Simulation summary

formula & symmetry & theory & states at the Fermi level [per eV per atom] \\
\hline
Zr-Cu-Al compound ZrCuAl & Imma, No. 74 & r2SCAN & 0.51 \\
Zr$_{5}$Ge$_{3}$P & P6$_{3}$/mcm, No. 193 & r2SCAN & 0.38 \\
Ba-Ga-Sn compound Ba$_{5}$Ga$_{5}$Sn & P$\bar{6}$m2, No. 187 & r2SCAN & 0.45 \\
Ga-Al-Sn compound Ga$_{2}$Al$_{2}$Sn & P4/mbm, No. 127 & r2SCAN & 0.39 \\
Ce-Ir-Sn compound CeIr$_{2}$Sn$_{2}$ & P4/nmm, No. 129 & r2SCAN & 0.53 \\
TiNbSi$_{2}$As$_{2}$ & P4mm, No. 99 & r2SCAN & 0.31 \\
La2NiPdGe2 & P-6m2 & r2SCAN & 1.05 \\
Zr5Ni2Pt & I4/mcm & r2SCAN & 1.09 \\
Ir2GeSi & P21/m & r2SCAN & 0.51 \\
Nb-Be-Bi compound NbBeBi & Cmcm, No. 63 & r2SCAN+rVV10 & 0.34 \\
SrAgSb2 & Pnma & r2SCAN+rVV10 & 0.53 \\
Gd-Co-Al compound Gd$_{2}$Co$_{2}$Al & Immm, No. 71 & r2SCAN & 0.76 \\